TiC/HfO₂ (2.1 nm)/SiO₂ (0.5 nm) gate stack with 3 vacancies in the oxygen plane, 4 vacancies in the contact plane and 4 N in the second plane was studied in r2SCAN, where its transistor threshold voltage VTH equals -0.263 V, its base-10 logarithm of the gate leakage current density equals -1.61 A/cm² and its metal gate EWF equals 3.94 eV.